Computed values

formula; space group; theory; remark; energy of mixing from TaSe2 and TaS2 in the R3m structure [meV/atom]
Ta4Se7S; Pm, no. 6; PET-MAD-S 1.6 (machine-learned potential); doubtful: it includes the strain energy of another functional's geometry; 1.460